PBE gives a sheet of HfZrS4 (+3% uniaxial strain in its plane, at right angles to a shortest lattice vector) a directionally averaged hole effective mass (harmonic mean) of 0.261 m_e, a strain-induced change in total energy of 7.663 meV per atom and an in-plane uniaxial stress (+ tensile, − compressive) of 2.122 N/m.

optB86b-vdW gives GaSc4N5 [No. 160] (remark: doubtful) a directionally averaged hole effective mass (harmonic mean) of 2.206 m_e.

PBEsol predicts that PbCdTe2 [P3m1] (remark: doubtful) has a directionally averaged hole effective mass (harmonic mean) of 0.475 m_e.

PBE gives cubic ZnSe (uniaxial strain ε = +1.2% along [110]) a directionally averaged hole effective mass (harmonic mean) of 0.220 m_e, a strain-induced change in total energy of 0.640 meV per atom and a stress along the uniaxial loading direction (positive for tension) of 0.877 GPa. In experiments on unstrained ZnSe (zincblende, F-43m), the hole mass is 0.6 m_e.

r2SCAN gives In2Ga2Se3Te [P3m1] (remark: doubtful: the gap is so narrow that the bands may be inverted) a directionally averaged hole effective mass (harmonic mean) of 0.290 m_e.

AM05 gives Mg2Ge2N3Cl3 [No. 146] a directionally averaged hole effective mass (harmonic mean) of 1.365 m_e.

PBEsol gives alpha-Si3N4 [P31c] (-0.5% uniaxial strain along [11-20]) (remark: doubtful) a directionally averaged hole effective mass (harmonic mean) of 1.380 m_e.

PBEsol predicts that MgZn2O3 [P3m1] (+2.4% biaxial strain in the (0001) plane) has a directionally averaged hole effective mass (harmonic mean) of 0.754 m_e, a strain-induced change in total energy of 8.145 meV per atom and an avg. in-plane stress (+ = tension) of 4.434 GPa.

PBE predicts that Mg5S3SeTe [No. 160] has a directionally averaged hole effective mass (harmonic mean) of 0.471 m_e.

PBEsol gives GaAl2N3 [No. 21] a directionally averaged hole effective mass (harmonic mean) of 0.613 m_e.

PBEsol gives YScGa2O6 [No. 14] a directionally averaged hole effective mass (harmonic mean) of 1.136 m_e.

mBJ gives RbCd2AsS [No. 119] a directionally averaged hole effective mass (harmonic mean) of 0.261 m_e.

r2SCAN predicts that β-Sn3N4 (remark: doubtful) has a directionally averaged hole effective mass (harmonic mean) of 2.406 m_e.

PBE predicts that LiMgAlF6 [P-31c] (remark: doubtful) has a directionally averaged hole effective mass (harmonic mean) of 2.507 m_e.

LDA gives an atomically thin sheet of AgBiCl4 (+4% uniaxial strain along the shortest lattice vector) (remark: doubtful) a directionally averaged hole effective mass (harmonic mean) of 1.292 m_e.

LDA gives SnPtS4 [No. 10] a directionally averaged hole effective mass (harmonic mean) of 0.459 m_e.

PBE+D3(BJ) gives YTaBr7Cl [P1] (+2.4% biaxial strain in the (100) plane, other dimensions held) (remark: doubtful) a directionally averaged hole effective mass (harmonic mean) of 1.857 m_e.

LDA gives ScIn2GaO6 [No. 146] (remark: doubtful) a directionally averaged hole effective mass (harmonic mean) of 1.681 m_e.

PBE predicts that MoSSe [P-6m2] has a directionally averaged hole effective mass (harmonic mean) of 0.772 m_e.

PBEsol gives Hf2N2O [No. 15] (-2% (001) biaxial strain) (remark: doubtful) a directionally averaged hole effective mass (harmonic mean) of 0.669 m_e.

GFN1-xTB (tight binding) predicts that GeSi5 [No. 156] (uniaxial strain ε = -1% along [0001]) has a directionally averaged hole effective mass (harmonic mean) of 0.291 m_e, a strain-induced change in total energy of 0.970 meV per atom and a stress along the uniaxial loading direction (positive for tension) of -1.383 GPa.

PBE predicts that Al3SbAs2 [No. 156] has a directionally averaged hole effective mass (harmonic mean) of 0.219 m_e, a Hill-averaged shear modulus GH of 35.18 GPa, a modulus of elasticity (Hill average) of 88.23 GPa, a single-crystal elastic constant C11 of 112.0 GPa and a single-crystal elastic constant C12 of 35.76 GPa.

PBE gives ScBiAl2O6 [No. 146] a directionally averaged hole effective mass (harmonic mean) of 1.647 m_e.

PBEsol+U predicts that spinel CoRh2O4 (remark: doubtful) has a directionally averaged hole effective mass (harmonic mean) of 2.821 m_e.